r2SCAN run on LiUO₅B (space group P2₁/c) finished: elastic modulus c46 = -0.5 GPa
r2SCAN run on Ni₃CrAs₄ (space group P2/m) finished: elastic modulus c44 = 45.0 GPa, elastic modulus c55 = 69.4 GPa, elastic modulus c66 = 76.0 GPa, elastic modulus c15 = -0.8 GPa, elastic modulus c25 = -1.9 GPa, elastic modulus c35 = 1.5 GPa
r2SCAN run on AgPd₄Sr (space group F4̄3m) finished: elastic modulus c11 = 146 GPa, elastic modulus c12 = 89.0 GPa, elastic modulus c44 = 37.4 GPa
r2SCAN run on LiC2HO4·H2O (space group P1) finished: elastic modulus c24 = 14.6 GPa, elastic modulus c25 = -3.3 GPa, elastic modulus c26 = -35.5 GPa, elastic modulus c34 = 3.8 GPa, elastic modulus c35 = 9.8 GPa, elastic modulus c36 = -5.1 GPa
r2SCAN+rVV10 run on CaSO4·2H2O (space group C2/c) finished: elastic modulus c44 = 14.0 GPa, elastic modulus c55 = 24.1 GPa, elastic modulus c66 = 12.5 GPa, elastic modulus c15 = -8.4 GPa, elastic modulus c25 = -5.7 GPa, elastic modulus c35 = -10.2 GPa
r2SCAN run on AuSrBaGe₃ (space group Fmmm) finished: elastic modulus c11 = 127 GPa, elastic modulus c12 = 22.2 GPa, elastic modulus c13 = 39.3 GPa, elastic modulus c22 = 88.3 GPa, elastic modulus c23 = 20.8 GPa, elastic modulus c33 = 133 GPa
r2SCAN+U run on WIn₆MgO₁₂ (space group P1̄) finished: elastic modulus c11 = 249 GPa, elastic modulus c12 = 125 GPa, elastic modulus c13 = 124 GPa, elastic modulus c22 = 254 GPa, elastic modulus c23 = 128 GPa, elastic modulus c33 = 247 GPa
r2SCAN run on CoNiSn6 (space group C2/m) finished: elastic modulus c44 = 51.6 GPa, elastic modulus c55 = 39.5 GPa, elastic modulus c66 = 35.3 GPa, elastic modulus c15 = -10.2 GPa, elastic modulus c25 = 7.3 GPa, elastic modulus c35 = 5.3 GPa
r2SCAN run on Sn₂Al₂Y (space group Cmcm) (remark: elastically unstable) finished: elastic modulus c11 = 101 GPa, elastic modulus c12 = 59.5 GPa, elastic modulus c13 = 45.8 GPa, elastic modulus c22 = 85.1 GPa, elastic modulus c23 = 54.7 GPa, elastic modulus c33 = 109 GPa
r2SCAN+rVV10 run on CrPSe₃S (space group C2/m) finished: elastic modulus c46 = -0.7 GPa
r2SCAN run on Ga₃ZnON₃ (space group P1) finished: elastic modulus c44 = 78.3 GPa, elastic modulus c55 = 79.3 GPa, elastic modulus c66 = 90.5 GPa, elastic modulus c14 = -0.4 GPa, elastic modulus c15 = 0.6 GPa, elastic modulus c16 = 0.0 GPa
r2SCAN run on Cs2CO3 (space group P21/c) finished: elastic modulus c46 = -4.2 GPa